DFT results

Calculations on LiScSn2O6 (R3) with ωB97X yield a computed smallest direct gap of 9.347 eV. Calculations on GaB3P3Sb (No. 8) with r2SCAN+SOC yield an energy of formation of -0.15 eV/atom. With PET-OMAD-S (machine-learned potential), we obtain for ordered MoGe0.5Si1.5 (No. 129) a volume of 13.7 Å³/atom. With OFR2, we obtain for ScNi4Ag (F-43m) a volume of 12.7 Å³/atom. Calculations on ZrTa2Mo (No. 123) with vdW-DF3-opt1 yield a volume of 18.1 Å³/atom. Calculations on Cd2HgSeTe2 (No. 1) with PBEsol (remark: doubtful: it relaxed to a cell whose proportions differ from the given one's by over 8%) yield a computed band gap of 0.00 eV. Calculations on Zr3Ti3Ge2As (No. 189) with BLYP yield a density of states within about 0.2 eV of the Fermi level of 0.408 states/eV per atom. With PBEsol, we obtain for NbMoPt6Zn4 (No. 139) an energy of formation of -0.56 eV/atom. With PET-OMAD-S (machine-learned potential), we obtain for In2Al2PAs3 (No. 115) a shear modulus (Hill average) of 30.44 GPa, a Young's modulus (Hill average) of 78.55 GPa, an elastic constant C11 of 110.3 GPa, an elastic constant C12 of 27.83 GPa, an elastic constant C13 of 49.09 GPa and an elastic constant C33 of 89.31 GPa. Calculations on Mg7S3SeTe3 (No. 160) with r2SCAN yield a lowest optical phonon at the zone centre (negative if imaginary) of 24.38 cm⁻¹. With LDA, we obtain for Ti3Sn (Pm-3m) a computed band gap of 0.00 eV. With rVV10, we obtain for ordered AgBr0.5I0.5 (No. 101) a volume of 31.5 Å³/atom. With WC, we obtain for SnPbSe4O12 (No. 2) a volume of 15.9 Å³/atom. Calculations on Fr2CdH4 (I4/mmm) (+5.4% shear strain between [001] and [110]) with WC yield a computed band gap of 1.33 eV. Calculations on stannite Cu2CdGeTe4 (at 2 GPa) with MACE-MPA-0+D3(BJ) (machine-learned potential) yield a lowest optical phonon at the zone centre (negative if imaginary) of 32.95 cm⁻¹. With r2SCAN, we obtain for ZrTa2CN2 (No. 107) a volume of 11.3 Å³/atom. Calculations on ZrTiAg (No. 129) with HSE06 yield an energy of formation of -0.06 eV/atom. Calculations on MgPb2SSe2 (Cmc21) (on the lattice of MgHg2SSe2) with r2SCAN (remark: without LO-TO splitting) yield a top optical phonon of 439 cm-1. Calculations on AuBeAs (No. 186) with AM05 yield an energy of formation of -0.02 eV/atom. With PBE0-1/3+SOC, we obtain for Zn3Te2Cl2 (No. 199) a lowest optical phonon at the zone centre (negative if imaginary) of 20.71 cm⁻¹. With r2SCAN+D3(BJ), we obtain for La2PBr2 (No. 12) a volume of 31.5 Å³/atom. Calculations on Cu2SbPS8 (No. 5) with HSE06+D3(BJ) yield a computed band gap of 1.53 eV. With PET-OMat-S (machine-learned potential), we obtain for LaMnFePb2 (No. 119) (remark: not the ground state; without LO-TO splitting) a top optical phonon of 177 cm-1. Calculations on CsHI2 (No. 15) with LDA (remark: without LO-TO splitting) yield a top optical phonon of 1118 cm-1.